PET-OMat-S (machine-learned potential) predicts that the (010) surface of La3NPBi (P21/m) (8.6 Å film) has an E$_{surf}$ of 0.75 J/m². HISS predicts that La3Co3Ni3As5P (P1) (middle pair) (remark: doubtful: it includes the strain energy of another functional's geometry) has a defect–defect interaction energy (negative if attractive) of 0.244 eV. PBEsol gives CsLiSeO$_4$ (F$\bar{4}$3m, No. 216) an average volume per atom of 19.3 Å3/atom. BEEF-vdW predicts that Mn on the Cu site in CuSbTe (Pnma, No. 62) (1 out of 8) (remark: doubtful) has an energy of substitution of 0.45 eV. HSE06 gives the (10$\bar{1}$0) facet of PdNi$_5$ (P$\bar{3}$m1, No. 164) (slab thickness = 4.4 Å) (remark: doubtful: the cells may be in different spin or electronic states, so their differences needn't come from the stated change) a total magnetic moment per atom of 0.82 μ_B/atom. DD-r²SCANH predicts that I on the Cl site in Cs$_2$AgAuCl$_2$Br$_4$ (I4/mmm, No. 139) (1 out of 8) has a calculated maximum gap around the Fermi energy of 1.703 eV and a calculated ε(lowest unoccupied) − ε(highest occupied) of 1.363 eV. r²SCAN+rVV10 gives Rb$_3$CoH$_6$ (Fm$\bar{3}$m, No. 225) a m$_e$* of 0.74 m_0. WC predicts that Ag$_2$HgSiS$_3$Se (Cm, No. 8) (remark: doubtful: it includes the strain energy of another functional's geometry) has a ΔH$_f$ of -0.32 eV per atom. HSE06 predicts that the (11$\bar{2}$0) facet of Tl$_2$MnSnCl$_6$ (R$\bar{3}$, No. 148) (slab thickness = 3.7 Å) (remark: not the ground state) has a total magnetic moment per atom of 0.50 μ_B/atom. HSE06 predicts that the (001) surface of Rb4KF5 (I4/m) (11.1 Å film) has a calculated energy gap of 6.64 eV. HSE06 predicts that Rh2MnSe6 (P-1) has a total magnetic moment per atom of 0.29 μ_B/atom. GFN1-xTB (tight binding) predicts that a neutral Mo vacancy (next to 6 S) in TiMo3S6Se2 (Pmm2) (24-atom cell) (remark: doubtful: it relaxed to a cell whose proportions differ from the given one's by over 8%) has an electronic DOS in a window of about ±0.4 eV centered on the Fermi energy of 0.440 states/eV per atom. HSE06 gives the (11-20) surface of Ru2CoNi3 (P3m1) (7.8 Å film) (remark: doubtful: the cells may be in different spin or electronic states, so their differences needn't come from the stated change) a total magnetic moment per atom of 0.99 μ_B/atom. HSEsol gives the (100) facet of Mn$_5$Al (Cmmm, No. 65) (slab thickness = 3.9 Å) a total magnetic moment per atom of 3.16 μ_B/atom. PBEsol gives a neutral missing B atom in Hf$_2$BTe (R$\bar{3}$m, No. 166) (calculated in a cell of 28 atoms) an electronic DOS in a window of about ±0.4 eV centered on the Fermi energy of 0.430 states/eV per atom. r²SCAN gives CoNi (I4$_1$/amd, No. 141) a unit-cell edge length a of 3.557 Å and a cell parameter along the c axis of 6.719 Å. N12 predicts that Co$_3$Si (Cmcm, No. 63) has an electronic DOS in a window of about ±0.2 eV centered on the Fermi energy of 0.839 states/eV per atom, a spin polarization around the Fermi energy of -46.83 % and a largest on-site spin moment of 1.488 μB. HISS gives N on the S site in SrTlSCl (R3m, No. 160) (1 out of 7) (remark: doubtful) a calculated maximum gap around the Fermi energy of 2.218 eV. HSE06 gives the (100) facet of Ni$_4$Cu$_3$Al (I4/mmm, No. 139) (slab thickness = 3.6 Å) an electronic DOS in a window of about ±0.2 eV centered on the Fermi energy of 0.340 states/eV per atom. r²SCAN gives Mn substituting for Mo in MoAl5 (P6322) (12.5% Mn) a unit-cell edge length a of 4.859 Å, a cell parameter along the c axis of 8.806 Å, an average bond length at the dopant site (12 nearest neighbors) of 2.736 Å and a lattice volume change on a per-atom basis of -0.854 %. r²SCAN predicts that the (10$\bar{1}$0) facet of ZrTiN$_2$ (P$\bar{3}$m1, No. 164) (slab thickness = 3.6 Å) has an electronic DOS in a window of about ±0.2 eV centered on the Fermi energy of 0.600 states/eV per atom. r²SCAN gives F substituting for O (site 2 of 3) in Sr3Cu2O5 (Immm) (1 in 25) (remark: doubtful: a label or description may not fit the structure that was computed) a mean separation between the doped site and its nearest neighbour (NN) of 2.385 Å. rev-vdW-DF2 predicts that Ge on the As site in Ga$_3$AlP$_2$As$_2$ (Amm2, No. 38) (1 out of 8) (remark: doubtful: it includes the strain energy of another functional's geometry) has an energy of substitution of 1.35 eV. BEEF-vdW gives the (11$\bar{2}$0) facet of MgHfAs$_2$ (R3m, No. 160) (slab thickness = 9.5 Å) a vacuum work function of 4.66 eV.